Computed values

crystal  symmetry  method  result
Rb2KNpCl6  P2_1/c  r2SCAN+rVV10  site moments (Np) 3.68 μB
Sr4Ag  I4/m  r2SCAN meta-GGA  site moments (Ag) 0.03 μB
Sc4MnPt5  P4/mmm  r2SCAN meta-GGA  site moments (Mn) 4.19 μB
BiMnRhO6  P4_2nm  r2SCAN+U  site moments (Mn) 3.00 μB; site moments (Rh) -0.19 μB
TaMnNi2  P4/mmm  r2SCAN meta-GGA  site moments (Ta) -0.47 μB; site moments (Mn) 2.52 μB; site moments (Ni) 0.09 μB
YPuTe2  R-3m  r2SCAN+rVV10  site moments (Pu) 5.38 μB
Y3Fe4CmO12  Pm  r2SCAN+U  site moments (Cm) 6.35 μB
Y2HfZn6  P6/mmm  r2SCAN meta-GGA  site moments (Y) 0.04 μB; site moments (Hf) 0.21 μB
Tl3U3SnS8  R-3m  r2SCAN+rVV10  site moments (U) 2.13 μB
C12H14Cl6N2Pu  P-1  r2SCAN+rVV10  site moments (Pu) 3.84 μB
YSc2Ag2  P4/mbm  r2SCAN meta-GGA  site moments (Y) 0.25 μB; site moments (Sc) 0.17 μB
Ba4GdMn3O12  R-3m  r2SCAN+U  site moments (Gd) 6.75 μB